formula  space group  case  functional  remark  result
4H-carborundum  P6$_3$mc, no. 186  B$_{Si}$–Mg$_{Si}$ pair, on the quasi-cubic site of Si and the quasi-cubic site of Si, net spin 3 μB at charge 0 and 2 μB at charge -1, in a metastable form at charge -1  HISS  the spin is unsure  mass-weighted structural difference ΔQ = (Σ m$_i$ ΔR_i²)^½ between charge states 0 and -1 0.86 amu^½ Å; maximum ionic displacement between the 0 and -1 charge states 0.07 Å
zinc-blende Si$_{0.5}$Ge$_{0.5}$  -  Au$_{Si}$ defect, an ordered alloy, net spin 2 μB at charge +1 and 1 μB at charge 0  HSE06  the spin is unsure  mass-weighted structural difference ΔQ = (Σ m$_i$ ΔR_i²)^½ between charge states +1 and 0 2.27 amu^½ Å; maximum ionic displacement between the +1 and 0 charge states 0.10 Å
α-gallium mononitride  -  Ca$_{Ga}$–V$_{Ga}$ pair, net spin 1 μB at charge -1 and 2 μB at charge -2, in a metastable form at charge -1  HSE06  may be a broken-symmetry spin state; one charge is never the lowest (negative U); the pair isn't bound at some charges  mass-weighted structural difference ΔQ = (Σ m$_i$ ΔR_i²)^½ between charge states -1 and -2 2.29 amu^½ Å; maximum ionic displacement between the -1 and -2 charge states 0.25 Å
Ga-site vacancy close to the Al$_2$O$_3$/In$_{0.5}$Ga$_{0.5}$As(001) interface (As-terminated substrate)  -  5.4 Å into the In0.5Ga0.5As from interface 1, the upper As-terminated (001) face of In0.5Ga0.5As against Al2O3, at a site bonded to 4 As  HSE06  one site in one model; one charge is only metastable; the defect moves or rebonds away from this site; this method missed its lab check; includes rebonding  mass-weighted atomic displacement on charge capture or emission, ΔQ (+3/+1) 17.6 amu^½ Å
alpha-Al2O3  R-3c  Ta on Al's site, net spin 2 μB at charge 0 and 3 μB at charge -1  HSE06  -  mass-weighted structural difference ΔQ = (Σ m$_i$ ΔR_i²)^½ between charge states 0 and -1 1.07 amu^½ Å; maximum ionic displacement between the 0 and -1 charge states 0.08 Å
hexagonal La2O3  P-3m1  vanadium (V, which isn't a vacancy) on La's site, net spin 2 μB at charge 0 and 3 μB at charge -1  HSE06  -  mass-weighted structural difference ΔQ = (Σ m$_i$ ΔR_i²)^½ between charge states 0 and -1 6.19 amu^½ Å; maximum ionic displacement between the 0 and -1 charge states 0.80 Å
ZB gallium monoarsenide  -  V$_{As}$–H$_{i}$ pair, net spin 1 μB at charge +1 and 0 μB at charge 0  r2SCAN  one charge is never the lowest (negative U)  mass-weighted structural difference ΔQ = (Σ m$_i$ ΔR_i²)^½ between charge states +1 and 0 10.17 amu^½ Å; maximum ionic displacement between the +1 and 0 charge states 0.88 Å
HfZrO4  Pc  S on O's site, on the O site with 2 Hf + 1 Zr neighbours at a mean 2.11 Å, net spin 1 μB at charge +3 and 0 μB at charge +2, in a metastable form at charge +2  r2SCAN  one charge is never the lowest (negative U)  mass-weighted structural difference ΔQ = (Σ m$_i$ ΔR_i²)^½ between charge states +3 and +2 3.06 amu^½ Å; maximum ionic displacement between the +3 and +2 charge states 0.27 Å
beta-trisilicon tetranitride  -  O$_{N}$–V$_{N}$ pair, on the N site with 3 Si neighbours at a mean 1.73 Å and the N site with 3 Si neighbours at a mean 1.74 Å, net spin 0 μB at charge -2 and 1 μB at charge -3  r2SCAN  -  mass-weighted structural difference ΔQ = (Σ m$_i$ ΔR_i²)^½ between charge states -2 and -3 2.32 amu^½ Å; maximum ionic displacement between the -2 and -3 charge states 0.26 Å
interstitial-type O defect near the boundary of non-crystalline HfO$_2$ on non-crystalline InGaZnO$_4$  -  5.5 Å into the amorphous HfO2 from interface 2, bonded to 2 Hf + 1 O at charge +2, bonded to 3 Hf at charge -2  HSE06  one site in one model; the defect moves or rebonds away from this site; this method missed its lab check; includes rebonding  mass-weighted atomic displacement on charge capture or emission, ΔQ (+2/0) 15.8 amu^½ Å
O_i close to the Ge(001)–Al$_2$O$_3$ boundary  -  0.5 Å into the Ge from interface 2, the lower (001) face of Ge against Al2O3, bonded to 3 Ge at charge 0, bonded to 1 Al + 2 Ge at charge -2  HSE06  one site in one model; one charge is only metastable; includes a wider rearrangement of the stack; the defect moves or rebonds away from this site; not converged with the cell's size; its depth differs with its charge; this method missed its lab check; includes rebonding  mass-weighted atomic displacement on charge capture or emission, ΔQ (-1/-2) 15.8 amu^½ Å
beta-gallium sesquioxide  -  N$_{O}$–H$_{i}$ pair, on the O site with 3 Ga neighbours at a mean 1.91 Å, net spin 1 μB at charge +3 and 0 μB at charge +2, in a metastable form at charge +2  HSE06  the pair isn't bound at some charges  mass-weighted structural difference ΔQ = (Σ m$_i$ ΔR_i²)^½ between charge states +3 and +2 4.15 amu^½ Å; maximum ionic displacement between the +3 and +2 charge states 0.41 Å
InGaZnO4  P2/m  Hf on In's site next to interstitial F, with its cations ordered, on the In site with 6 O neighbours at a mean 2.19 Å, net spin 1 μB at charge +1 and 0 μB at charge 0, in a metastable form at charge 0  r2SCAN  -  mass-weighted structural difference ΔQ = (Σ m$_i$ ΔR_i²)^½ between charge states +1 and 0 3.63 amu^½ Å; maximum ionic displacement between the +1 and 0 charge states 0.24 Å
zinc-blende gallium monophosphide  F$\bar{4}$3m, no. 216  Ti$_{Ga}$ defect, net spin 1 μB at charge 0 and 2 μB at charge -1  DD-r2SCAN  -  mass-weighted structural difference ΔQ = (Σ m$_i$ ΔR_i²)^½ between charge states 0 and -1 1.02 amu^½ Å; maximum ionic displacement between the 0 and -1 charge states 0.03 Å
cubic yttrium sesquioxide  Ia$\bar{3}$, no. 206  Zr$_{Y}$ defect, on the Y site with 6 O neighbours at a mean 2.28 Å, net spin 1 μB at charge 0 and 0 μB at charge -1, in a metastable form at charge 0  HISS  -  mass-weighted structural difference ΔQ = (Σ m$_i$ ΔR_i²)^½ between charge states 0 and -1 3.16 amu^½ Å; maximum ionic displacement between the 0 and -1 charge states 0.30 Å
monoclinic hafnium(IV) oxide  P2$_1$/c, no. 14  W$_{Hf}$–V$_{Hf}$ pair, net spin 0 μB at charge 0 and 1 μB at charge -1  r2SCAN  one charge is never the lowest (negative U)  mass-weighted structural difference ΔQ = (Σ m$_i$ ΔR_i²)^½ between charge states 0 and -1 5.76 amu^½ Å; maximum ionic displacement between the 0 and -1 charge states 1.04 Å
c-diindium trioxide  -  V$_{In}$–F$_{i}$ pair, on the In site with 6 O neighbours at a mean 2.19 Å, net spin 2 μB at charge 0 and 1 μB at charge -1  HSE06  the same atoms are lower as another defect; one charge is never the lowest (negative U)  mass-weighted structural difference ΔQ = (Σ m$_i$ ΔR_i²)^½ between charge states 0 and -1 3.74 amu^½ Å; maximum ionic displacement between the 0 and -1 charge states 0.43 Å
diamond cubic elemental silicon  Fd$\bar{3}$m, no. 227  As$_{Si}$–Cl$_{i}$ pair, net spin 1 μB at charge +1 and 0 μB at charge 0, in a metastable form at charge 0  r2SCAN  one charge is never the lowest (negative U)  mass-weighted structural difference ΔQ = (Σ m$_i$ ΔR_i²)^½ between charge states +1 and 0 7.73 amu^½ Å; maximum ionic displacement between the +1 and 0 charge states 1.12 Å
an O vacancy near the interface of Si2N2O on Si(001)  -  0.3 Å into the amorphous Si2N2O from interface 1, at a site bonded to 2 Si  HSE06  one site in one model; a metastable level; includes a wider rearrangement of the stack; the carrier is trapped on other atoms nearby; this method missed its lab check  mass-weighted atomic displacement on charge capture or emission, ΔQ (+1/0) 2.3 amu^½ Å
low quartz (silicon(IV) oxide)  -  V$_{Si}$–H$_{i}$ pair, net spin 1 μB at charge -2 and 0 μB at charge -3, in a metastable form at charge -2  HISS  one charge is never the lowest (negative U); an unsure charge correction  mass-weighted structural difference ΔQ = (Σ m$_i$ ΔR_i²)^½ between charge states -2 and -3 2.43 amu^½ Å; maximum ionic displacement between the -2 and -3 charge states 0.25 Å
rock-salt magnesium monoxide  -  Ni$_{Mg}$ defect, net spin 2 μB at charge 0 and 1 μB at charge -1  HISS  -  mass-weighted structural difference ΔQ = (Σ m$_i$ ΔR_i²)^½ between charge states 0 and -1 1.40 amu^½ Å; maximum ionic displacement between the 0 and -1 charge states 0.15 Å
Si2N2O  Cmc21  N on O's site, net spin 1 μB at charge 0 and 0 μB at charge -1  HISS  -  mass-weighted structural difference ΔQ = (Σ m$_i$ ΔR_i²)^½ between charge states 0 and -1 1.42 amu^½ Å; maximum ionic displacement between the 0 and -1 charge states 0.22 Å
m-zirconium(IV) oxide  -  As$_{Zr}$ defect, net spin 0 μB at charge +1 and 1 μB at charge 0  r2SCAN  one charge is never the lowest (negative U)  mass-weighted structural difference ΔQ = (Σ m$_i$ ΔR_i²)^½ between charge states +1 and 0 4.49 amu^½ Å; maximum ionic displacement between the +1 and 0 charge states 0.50 Å
rutile tin(IV) oxide  P4$_2$/mnm, no. 136  V$_{O}$ defect, net spin 0 μB at charge +2 and 1 μB at charge +1  HISS  -  mass-weighted structural difference ΔQ = (Σ m$_i$ ΔR_i²)^½ between charge states +2 and +1 3.15 amu^½ Å; maximum ionic displacement between the +2 and +1 charge states 0.15 Å